Calculated properties

* rhombohedral ZnAlInTiO6 in #146: mBEEF directionally averaged hole effective mass (harmonic mean) 1.763 m₀
* hexagonal SrCaNCl in #187: DFT (PBEsol) (remark: doubtful) directionally averaged hole effective mass (harmonic mean) 2.676 m₀
* CdTiTeO6 in P312: DFT (PBEsol) (remark: doubtful) directionally averaged hole effective mass (harmonic mean) 1.940 m₀
* orthorhombic GaAl2As3 in #20: DFT (r2SCAN) directionally averaged hole effective mass (harmonic mean) 0.222 m₀, Voigt–Reuss–Hill shear modulus 45.92 GPa, polycrystalline Young's modulus (Hill) 114.5 GPa, ν_VRH 0.246, Vickers hardness (empirical model) 6.934 GPa
* rhombohedral NaLi2BiI6 in #146: AM05 directionally averaged hole effective mass (harmonic mean) 1.405 m₀
* monoclinic LiCd2InTe3Se in #8: DFT (r2SCAN) directionally averaged hole effective mass (harmonic mean) 0.326 m₀, highest Gamma-point phonon wavenumber of the calculated cell 327.2 cm⁻¹, excess enthalpy over a mechanical mixture of I-42m LiCd2InTe4 and I-42m LiCd2InSe4 6.248 meV/atom
* trigonal In5AlP6 in #156: DFT (r2SCAN) directionally averaged hole effective mass (harmonic mean) 0.252 m₀
* CsRb3Se2 in P-4m2: r²SCAN-L directionally averaged hole effective mass (harmonic mean) 2.377 m₀
* rhombohedral Mg2Hg3S4Se in #160: TASK directionally averaged hole effective mass (harmonic mean) 0.408 m₀
* TlHI2 in C2/c: r²SCAN+rVV10 (remark: doubtful) directionally averaged hole effective mass (harmonic mean) 0.943 m₀
* trigonal SrSnTeO6 in #149: DFT (PBEsol) directionally averaged hole effective mass (harmonic mean) 4.044 m₀, Voigt–Reuss–Hill shear modulus 45.30 GPa, polycrystalline Young's modulus (Hill) 117.2 GPa, elastic constant C11 214.4 GPa, elastic constant C12 103.8 GPa
* cubic NaK2P in #225: DFT (LDA) (remark: doubtful) directionally averaged hole effective mass (harmonic mean) 2.199 m₀
* monoclinic Cs2Al2SeS3 in #6: r²SCAN+D4 (remark: doubtful) directionally averaged hole effective mass (harmonic mean) 3.186 m₀
* Y2AgAuS4 in Pm: hybrid DFT (HSE06) directionally averaged hole effective mass (harmonic mean) 0.508 m₀, highest Gamma-point phonon wavenumber of the calculated cell 330.4 cm⁻¹
* CdGa2O4 in P-42m: mBEEF (remark: doubtful) directionally averaged hole effective mass (harmonic mean) 0.952 m₀
* monoclinic K2Pd2PtTe4 in #12: DFT (PBEsol) (remark: doubtful: the gap is so narrow that the bands may be inverted) directionally averaged hole effective mass (harmonic mean) 0.293 m₀